Simulation summary

ωB97X-D3(BJ) run on gaseous MoCl5(OSiMe3)⁺, doublet, cation of: pentachloro(trimethylsiloxo)molybdenum (remark: the ion is at best metastable) finished: widest Cl–Mo–O angle = 157 deg